Simulation summary

GaS [R-3m, rhombohedral], Ti_Ga center, sublattice concentration 1/14 / r2SCAN+D3(BJ) / M_tot per cell 1 μB / highest spin moment of any atom 0.782 μB
Cs2MgCrH6 [P-3m1, trigonal], Cs_i^0 center, 30 atoms per supercell / LDA / M_tot per cell 5 μB / highest spin moment of any atom 1.540 μB
Ga4Al4Te3Se5 [P3m1], Cl substituting for Se (site 2 of 5), 1 in 20 / HSE06+D3(BJ) (remark: doubtful) / M_tot per cell 0.500 μB / highest spin moment of any atom 0.021 μB
CaLaFeSnO6 [Pc], Cl substituting for O (site 6 of 6), 1 in 24 / N12 (remark: not the ground state) / M_tot per cell 15 μB / highest spin moment of any atom 3.799 μB
orthorhombic PbZrO3, Ga_Pb center (8-fold site), sublattice concentration 1/8 / GGA-PBEsol / M_tot per cell 1 μB / highest spin moment of any atom 0.180 μB
Na2SVO4F3 [P-1, triclinic], Vac_V^0 center (site 1 of 2), 44 atoms per supercell / r2SCAN+rVV10 / M_tot per cell 3 μB / highest spin moment of any atom 0.845 μB
β-LiFePO4, V_O^0 center (3-fold site), 28 atoms per supercell / vdW-DF-C09 / M_tot per cell 16 μB / highest spin moment of any atom 3.656 μB
perovskite KVF3 [Pm-3m], neutral V vacancy, 40-atom cell / GGA-PBEsol (remark: not the ground state) / M_tot per cell 19 μB / highest spin moment of any atom 1.969 μB
CdO [P63mc, hexagonal], V_Cd^0 center (site 1 of 2), 32 atoms per supercell / r²SCAN (remark: doubtful: the moment doesn't fit the electron count, so bands are partly filled on this k-mesh) / M_tot per cell 1.749 μB / highest spin moment of any atom 0.467 μB
Al7P4As3 [P1], neutral P interstitial, 28-atom cell / optB88-vdW (remark: doubtful: the moment doesn't fit the electron count, so bands are partly filled on this k-mesh) / M_tot per cell 0.667 μB / highest spin moment of any atom 0.214 μB
half-Heusler TiPtGe, Sc_Ge center, sublattice concentration 1/8 / PBEsol+SOC (remark: doubtful: the moment doesn't fit the electron count, so bands are partly filled on this k-mesh) / M_tot per cell 0.783 μB / highest spin moment of any atom 0.208 μB / magnitude of the largest atomic orbital magnetic moment 0.054 μB
kagome-staircase Ni3V2O8, Pt_V center, sublattice concentration 1/4 / GGA-PBEsol (remark: doubtful: the moment doesn't fit the electron count, so bands are partly filled on this k-mesh) / M_tot per cell 8.877 μB / highest spin moment of any atom 1.351 μB
K2RuBr6 [Fm-3m, cubic], Se_Br center, sublattice concentration 1/24 / HSE (remark: doubtful) / M_tot per cell 5 μB / highest spin moment of any atom 1.637 μB
ZnReF6 [R-3, rhombohedral], O_F center, 4.17% O doping / GGA-PBEsol / M_tot per cell 9 μB / highest spin moment of any atom 1.706 μB
Cs2VBr6 [Fm-3m], Sb substituting for V, 1 in 4 / HLE16 / M_tot per cell 3.997 μB / highest spin moment of any atom 2.097 μB
Ca2Ta2O7 [Fd-3m], Sb substituting for Ca, 1 in 8 / r²SCAN / M_tot per cell 1 μB / highest spin moment of any atom 0.095 μB
YBiO3 [C2/c, monoclinic], Pb_Bi center, sublattice concentration 1/8 / r2SCAN+rVV10 / M_tot per cell 1 μB / highest spin moment of any atom 0.239 μB
In4Ga3Sb7 [Cm, monoclinic], V_Ga^0 center (site 1 of 3), 42 atoms per supercell / LDA / M_tot per cell 0.945 μB / highest spin moment of any atom 0.227 μB
Mg2IrInO6 [R3, rhombohedral], In_Ir^0 center, 40 atoms per supercell / TASK (remark: not the ground state) / M_tot per cell 8 μB / highest spin moment of any atom 1.494 μB
Pb8S3Se4Te [P4/mmm, tetragonal], Br_Se center (site 2 of 2), sublattice concentration 1/8 / PBE0 (remark: doubtful) / M_tot per cell 0.000 μB / highest spin moment of any atom 0.001 μB
Ba2Nb2O7 [Cmc21, orthorhombic], Sn_Nb center (6-fold site), sublattice concentration 1/8 / r²SCAN / M_tot per cell 1 μB / highest spin moment of any atom 0.491 μB
Na2TlPO4 [I-42m, tetragonal], N_O center, sublattice concentration 1/16 / r²SCAN / M_tot per cell 1 μB / highest spin moment of any atom 0.470 μB
InGaBP3 [Cm, monoclinic], H_i^0 center, 36 atoms per supercell / vdW-DF2 / M_tot per cell 0.996 μB / highest spin moment of any atom 0.306 μB
orthorhombic BeSiN2 [Pna21, orthorhombic], Ag_Si center, sublattice concentration 1/8 / r²SCAN (remark: doubtful: the cell isn't fully relaxed) / M_tot per cell 3 μB / highest spin moment of any atom 0.524 μB
CsKS [P4/nmm, tetragonal], V_Cs^0 center, 24 atoms per supercell / RS-DDH / M_tot per cell 1 μB / highest spin moment of any atom 0.186 μB
Mg5Ni3O8 [R-3m, rhombohedral], Ni_Mg^0 center (site 1 of 3), 32 atoms per supercell / TASK / M_tot per cell 14 μB / highest spin moment of any atom 1.659 μB
Lu2Si2O7 [C2/m], Ba substituting for Lu, 1 in 6 / r2SCAN+D3(BJ) / M_tot per cell 1 μB / highest spin moment of any atom 0.160 μB
ilmenite NiTiO3, P_Ti center, sublattice concentration 1/8 / PBEsol+SOC (remark: not the ground state) / M_tot per cell 14.97 μB / highest spin moment of any atom 1.477 μB / magnitude of the largest atomic orbital magnetic moment 0.148 μB
tetragonal ZnV2O4, Cr_V center, sublattice concentration 1/8 / HSE / M_tot per cell 1 μB / highest spin moment of any atom 2.589 μB
NiO [R-3m, rhombohedral], Rh_Ni center, sublattice concentration 1/14 / optB88-vdW+U / M_tot per cell 1 μB / highest spin moment of any atom 1.729 μB
Sc4InGa3N8 [P3m1, trigonal], V_Ga^0 center (site 2 of 3), 48 atoms per supercell / r2SCAN+D3(BJ) / M_tot per cell 3 μB / highest spin moment of any atom 0.599 μB
NpAl3 [Pm-3m], neutral Np vacancy, 32-atom cell / rVV10 (remark: doubtful: the moment doesn't fit the electron count, so bands are partly filled on this k-mesh) / M_tot per cell 4.352 μB / highest spin moment of any atom 3.510 μB